Calculated properties

## bare α-Al2O3(0001), surface Al atom (bonded to 3 O, and to Cl of the adsorbate; 0.4 Å above the adsorbate-free surface's top heavy atom) beside reacted WOCl4 (split into Cl2OW (on Al and O) and 2 × Cl (on Al)), coverage 0.73 per nm²
PBEsol ΔSCF on r2SCAN+rVV10 geometries results
remark: its lab check passed, but had no case like this; its calibration, in a metal, may not carry over; other products may be lower
EB(Al 2p3/2) (adsorbate-free surface E_vac = 0, calibrated to one experimental line): 78.91 eV

## baddeleyite-type HfO₂, S-Sn pair (SO–SnHf), charge -1, spin 1/2, on the O site with 3 Hf at a mean 2.08 Å, about C1 symmetry, nucleus: Sn with 4 O at 2.04 to 2.27 Å and 1 S at 2.38 Å, part of the defect and with the most spin
PBEsol on HSE06 geometries results
remark: this charge is never the stable one
net spin within the atom's Voronoi cell: 0.303 electrons

## second activated complex formed as water breaks the Si–N bond of Si(NH₂)₃-NHSi(CH₃)₃ (a cluster mimicking SiCN) with the help of H₃PO₄ in an aqueous medium, 3 further explicit waters, etchant at 1 mol/L, associative path; at this point: 2 H transfers
B3LYP-D4/C-PCM results
imaginary frequency (absolute value): 846 cm-1

## interstitially incorporated O₂ molecule in amorphous indium-gallium oxide (In:Ga molar ratio of 1:1), mean over sites beside voids
HSE06 + transition-state theory with r2SCAN prefactors results
remark: a learned potential made the glass; not checked against measurements; only 4 of 8 sites gave a value; it may sooner change its charge at most sites; a lower hop is often missed; one hop doesn't show how mobile it is
log₁₀(k/s⁻¹) of the lowest-barrier O₂ migration hop at 100 °C, q = 0: -22.9
log₁₀(k/s⁻¹) of the lowest-barrier O₂ migration hop at 250 °C, q = 0: -12.8
log₁₀(k/s⁻¹) of the lowest-barrier O₂ migration hop at 400 °C, q = 0: -7.3

## Hf(NMe2)4 adsorbed on Ge(111), with one Cl on each top Ge atom, coverage 0.80 per nm², intact
r2SCAN+rVV10 results
remark: the gap nearly closes, so it's sensitive to the cell and method
d_min(N_ads···Cl_surf), nonbonded: 3.17 Å
maximum change in Hf–N bond length upon adsorption: 0.011 Å

## the reaction AlI3* → AlI2* + I* on Al/Rh-terminated RhAl(110) precovered with 3.0 CH2CHCH2 per nm², 1.01 nm² cell
RPBE//rev-vdW-DF2 results
remark: no saddle, and the path may rise further
barrier along the proposed path, relative to the adsorbed reactant: 0.91 eV
peak energy of the proposed reaction pathway with respect to the gaseous reactant: 0.53 eV

## initially bare Nb(110), after adsorbing 6.5 N per nm², reaction N(g) → N(surface), 0.92 nm² cell
RPBE//r2SCAN+rVV10 results
remark: r2SCAN+rVV10 missed its lab check; a rebuilt layer, which a real surface needn't reach
mean differential reaction energy over the range from zero to this coverage: -7.20 eV

## gas-phase adduct of Si(OCH₃)₃(OH) with H₂O preceding protonolysis to Si(OCH₃)₂(OH)₂ and CH₃OH, singlet
ωB97X-D3(BJ) results
separation of the hydrogen and oxygen atoms between which the reaction forms a bond: 1.95 Å
H–O Mayer BO (bond made in the reaction): 0.04

## HfC (Fm-3m), Pt migration by the vacancy mechanism, on Hf's site, paired with a vacancy of Hf
r2SCAN results
Q_Bader(Pt), lowest-energy state: -0.35 e
magnetic moment of Pt in the lowest-energy state: 0 Bohr magnetons
relaxation volume in the lowest-energy state: -6.7 Å3
d_min(Pt-C) in the lowest-energy configuration: 2.24 Å

## amorphous In-Ga-Zn oxide (In:Ga:Zn = 5:1:3), O atom (bonded to 2 In and 2 Zn; 3.32 Å from the defect) at an O vacancy with one H 2.4 Å away (charge -1; as H on metal; the missing O was bonded to 2 In, 1 Ga and 1 Zn; the metals nearest to the vacant site are In at 1.5 Å, In at 1.8 Å, Zn at 2.6 Å, Ga at 2.9 Å and Zn at 3.7 Å)
r2SCAN results
remark: not checked against measurements; a learned potential made the glass; it may ionize in a larger cell; metals trap two of the electrons, and in HSE06 such forms are almost never as stable as charge +1; without the cell's charged background, about 0.2 eV higher per unit of positive charge; with the core hole its sign may differ
initial-state chemical shift of the O 1s binding energy from its mean in the defect-free film: -0.20 eV
defect-induced initial-state shift in the O 1s binding energy of the same atom: -0.02 eV

## tetragonal (P42/nmc) Hf₀.₅Zr₀.₅O₂ co-doped with 6.25 at.% Sr and 12.5 at.% Nb (cation basis), stress-free, one quasi-random Hf13Zr13Nb4Sr2O64 cell
r2SCAN+rVV10 results
remark: the tetragonal cell is distorted, and is tetragonal only on average
Sr effective coordination number: 7.8
average bond length of Sr: 2.440 Å
O effective coordination number: 3.0
average bond length of O: 2.107 Å

## rutile SnO2 (P42/mnm), Mg on Sn's site, charge -1, 1 unpaired electron
r2SCAN results
remark: sensitive to a small gap between the defect's levels
Mg–O bond-stretching force constant (2 nearest O neighbours): 4.2 eV/Å²
Mg–O bond-stretching force constant k (3rd–6th closest O atoms): 3.0 eV/Å²

## the gas-phase dissociative electron attachment e⁻ + MoO2Cl2(OH2) → MoO2Cl(OH2) + Cl⁻
CCSD(T)//ωB97X-D3(BJ) results
remark: not checked against measurements; some of this molecule's thresholds have a large triples correction
0 K thermochemical threshold energy: 0.09 eV

## α-cristobalite SiO₂(101) terminated by 4.9 non-geminal single silanol groups per nm², reaction O-WCl3(OH)* + H2O → O-WCl2(OH)2* + HCl (co-reactant's ligand exchange; following O-H* + WCl5 → O-WCl4* + HCl and then O-WCl4* + H2O → O-WCl3(OH)* + HCl; the grafted W is bonded to one O and one OH of the surface), 1.63 nm² cell
transition-state theory on RPBE//r2SCAN+rVV10 results
remark: r2SCAN+rVV10 missed its lab check on barriers; a higher saddle may lie on the way; a lower path may exist
lg(r/s⁻¹) per free surface site, gas → TS, 1 Torr, 300 °C: 2.1
lg(r/s⁻¹) per free surface site, gas → TS, 1 Torr, 400 °C: 2.1
log10 k (s⁻¹) for barrier crossing from the adsorbed state, 100 °C: 2.5
log10 k (s⁻¹) for barrier crossing from the adsorbed state, 200 °C: 4.6
log10 k (s⁻¹) for barrier crossing from the adsorbed state, 300 °C: 5.9
log10 k (s⁻¹) for barrier crossing from the adsorbed state, 400 °C: 6.9

## interstitial O near the interface of amorphous Al2O3 on amorphous InGa3Zn2O8, 1.9 Å into the amorphous InGa3Zn2O8 from interface 1, bonded to 2 Ga + 1 Zn at charge +1, bonded to 1 Ga + 1 In + 1 Zn at charge -2
HSE06 results
remark: one site in one model; includes a wider rearrangement of the stack; the defect moves or rebonds away from this site; not converged with the cell's size; this method missed its lab check; includes rebonding
1D configuration coordinate offset ΔQ, charge states 0/-2: 22.3 amu^½ Å

## an O vacancy with added H near the interface of amorphous Al2O3 on bixbyite In2O3(001), 5.2 Å into the amorphous Al2O3 from interface 1
HISS results
remark: one site in one model; the defect moves or rebonds away from this site; a lower structure may be missing; the passivant doesn't stay bonded at the defect; includes a wider rearrangement of the stack; not checked against measurements
ΔE_rxn of passivation at EF = (Ec + Ev)/2 of bixbyite In₂O₃ (reference: H₂ molecules, negative = exothermic): -2.28 eV

## β-phase Si₃N₄(0001) at coverages of 6.0 NH₂ nm⁻² and 6.0 NH nm⁻², reaction N-H* + N-Ga(NH2)2* → (N)2Ga(NH2)* + NH3 (condensation; following N-H* + GaMe3 → N-GaMe2* + CH4 and then N-GaMe2* + NH3 → N-GaMe(NH2)* + CH4 and then N-GaMe(NH2)* + NH3 → N-Ga(NH2)2* + CH4; the grafted Ga is bonded to one N and one NH2 of the surface), 1.50 nm² cell
r2SCAN+rVV10 results
remark: not checked against measurements; a higher saddle may lie on the way; the path ends above the lowest product, and the step's own rise may be far lower; the saddle covers only part of the step
maximum rise in energy from any state to a later one on the full reaction and desorption profile: 1.02 eV

## gaseous WF2(NH2), name: amidodifluorotungsten
G0W0@ωB97X-D3(BJ)//ωB97X-D3(BJ) results
remark: not checked against measurements; a ground state's spin is unsure
binding energy of occupied level 13, counted from the highest, with levels of like energy grouped: 36.0 eV
binding energy of occupied level 14, counted from the highest, with levels of like energy grouped: 36.7 eV

## wurtzite AlN, B-N pair (B_Al–Nᵢ), charge +3, Cs symmetry, atom: the defect's N, with 2 N and 1 B as neighbours
r2SCAN results
remark: the structure may be metastable in r2SCAN
single-atom spring constant k_max along the stiffest direction with all other atoms clamped: 65.5 eV/Å²
second-largest eigenvalue of the single-atom Hessian (all other atoms frozen): 46.4 eV/Å²
smallest eigenvalue of the on-site force-constant matrix with all other atoms held fixed: 22.1 eV/Å²

## In-Ga-O in the amorphous phase (In:Ga at. ratio 3:1), O atom (bonded to 4 In; 3.71 Å from the defect) at interstitial H (charge +1; as a hydroxyl; nearest metals In at 2.6 Å, In at 2.6 Å, In at 2.6 Å, In at 2.8 Å and In at 3.2 Å)
LAK on r2SCAN geometries results
remark: such values missed their lab check; a learned potential made the glass; includes a lasting rearrangement of the glass
¹⁷O NMR quadrupolar coupling parameter C_Q: -1.22 MHz

## complex of Mn_Mo and a nearby H adatom in unsupported monolayer 2H-MoTe₂
r2SCAN+rVV10 results
remark: the same atoms are lower as another defect; a lower bound, as the guest's own compounds aren't counted; not checked against measurements
charge-neutral defect formation energy, Mo-rich, with α-Mn and H₂ gas as the Mn and H references: 1.55 eV
charge-neutral defect formation energy, Te-rich, with α-Mn and H₂ gas as the Mn and H references: 0.89 eV

## HCOOH* → HCOO* + H* on Ru(0001) precovered with 1.3 dmbd nm⁻², 1.59 nm² cell, dmbd: 2,3-dimethylbutadiene
harmonic transition-state theory on rev-vdW-DF2 results
remark: this method missed its lab check on clean surfaces' barriers
log₁₀ of the forward rate constant kf (s⁻¹) at 200 °C: 12.5
log₁₀ of the forward rate constant kf (s⁻¹) at 300 °C: 12.6
log₁₀ of the forward rate constant kf (s⁻¹) at 400 °C: 12.7
log10 of the reverse rate constant in s⁻¹ at 300 °C, per site at unit coverages: 2.5

## clean InP(001)-2×4 with mixed dimers, reaction NH3(g) → NH2* + H* (dissociative adsorption; NH2 goes to the In atom and H to the P atom) at the two atoms of one dimer (bare In and bare P), 2.77 nm² cell
HSE06-D3(BJ)//r2SCAN+rVV10 results
remark: its k-points omit Γ, so the gap may be too wide
theoretical pre-reaction bandgap of the thin slab with surface states included: 1.68 eV
position of the slab's highest filled level on the vacuum scale prior to the reaction step: -4.76 eV
slab LUMO energy relative to vacuum before the reaction step: -3.08 eV
theoretical gap between the highest occupied and lowest unoccupied levels of the thin slab at the transition state (surface states included): 1.70 eV
theoretical band gap of the thin slab with adsorbed products (surface states included): 1.67 eV

## SiH3 adsorbed on Si-terminated IrSi(011) (axes b < a < c) precovered with 4.4 PF3 per nm², 1.57 nm² cell
RPBE//rev-vdW-DF2 results
remark: the same calculation in rev-vdW-DF2 missed its lab check on clean surfaces; an adsorbed state may be short-lived
E_f (vs. SiH₄(g), H₂(g)): 0.36 eV
ΔE_ads relative to the clean surface (positive = weaker adsorption): 1.26 eV

## interstitial O near the interface of SiO2 on GaN(1-100), 0.7 Å into the amorphous SiO2 from interface 1, bonded to 2 Ga + 1 Si at charge +2, bonded to 1 Ga + 1 Si at charge -2
HSE06 results
remark: one site in one model; the defect moves or rebonds away from this site
M_tot (spin) for charge state +2: 2 Bohr magnetons
shortest bond length of the O atom, to Si, charge state +2: 1.676 Å
q_IAO(O), charge state +2: -0.80 e
largest Hirshfeld atomic magnetic moment, on N, in charge state +2: 1.08 Bohr magnetons

## otherwise bare GaAs(110), reaction Cl* + H* → HCl(g) (recombinative desorption) at two bonded surface atoms (Ga-Cl and As-H), 1.35 nm² cell
r2SCAN+rVV10 results
remark: not checked against measurements
reaction energy to the separated products: 1.31 eV
E_rxn, adsorbed final state, no desorption: 0.99 eV
desorption energy of the gaseous product: 0.33 eV

## diffusion of the pair of substitutional W and a vacancy on Si sites in bulk MnP-type NiSi
PBEsol results
remark: not checked against measurements
Em: 1.37 eV

## alpha-quartz GeO₂ (P3₁21), F-vacancy pair (FO–VGe), charge -3, atom: F with 1 Ge at 1.72 Å, part of the defect
r2SCAN ΔSCF results
remark: such values missed their lab check, which had only other elements; an unsure alignment
F 1s binding energy minus that of fluorine substituting for oxygen in charge state +1: -3.93 eV
initial-state contribution to the F 1s core-level shift relative to substitutional F on the O site in charge state +1: -4.25 eV

## aqueous cleavage of the Si-H bond of Si-H at a corner of a ten-atom cage cut from silicon and capped with H, as on a (111) face (a cluster model of silicon) by OH⁻ with N(CH3)4⁺, 3 further explicit waters, etchant at 1 mol/L, its parts already together, associative path
PBE0-D3(BJ)/SMD//B3LYP-D4 results
remark: this method missed its lab check
ΔG‡ at 25 °C (maximum rise in G from the reactants or any prior minimum): 67.1 kJ mol⁻¹
log10 of the reaction rate per bond in 1/s from the Eyring equation at 25 °C with the preassociated etchant complex at 1 M: 1.0

## amorphous InGaZnO_x (In/Ga/Zn molar ratio 1/1/4), O atom (bonded to 1 In and 3 Zn at 1.91 to 2.16 Å), defect-free, quenched sample 5
LAK on r2SCAN geometries results
remark: such values missed their lab check; a learned potential made the glass
¹⁷O NMR quadrupolar coupling parameter C_Q: -2.88 MHz

## amorphous In-Zn oxide (In:Zn = 1:1), O atom (bonded to 3 In and 1 Zn; 3.03 Å from the defect) at an O vacancy with one H 4.6 Å away (charge -1; as H on metal; the missing O was bonded to 3 In and 1 Zn; the metals nearest to the vacant site are In at 1.7 Å, In at 2.3 Å, In at 2.5 Å, In at 2.5 Å and Zn at 3.5 Å)
LAK on r2SCAN geometries results
remark: such values missed their lab check; a learned potential made the glass; it may ionize in a larger cell; metals trap two of the electrons, and in HSE06 such forms are almost never as stable as charge +1
¹⁷O NMR quadrupolar coupling parameter C_Q: 3.87 MHz

## an extra S atom in amorphous Ru50Ta50, in one cell, at the most stable site, with nearby atoms Ru 2.33, Ru 2.39, Ta 2.44, Ta 2.46, Ta 2.48, Ru 2.50, Ta 2.76, Ru 2.82 Å away, without zero-point energy
r2SCAN results
remark: not checked against measurements; a learned potential made the glass
solution energy per atom at the energetically most favourable site, relative to spin-triplet S₂(g): -2.03 eV